Computed values

At the r2SCAN meta-GGA level, Rb2ZrF6 (rubidium hexafluorozirconate) (Fm-3m, cubic) shows a formation energy of -3.62 eV per atom.
At the PBEsol level, WSe2: monolayer WSe2 with 2 O added and 1 Se removed, structure 94c1af shows an energy from the start of -0.08 eV.
According to r2SCAN+rVV10, CsCuO2H2 (P2_1/c, monoclinic) has a net magnetic moment of 0.00 μB per atom.
According to DFT (PBE), the (101) L10 ZnNi surface (P4/mmm, tetragonal) (ISPIN = 1) has a surface energy of 1.43 J/m².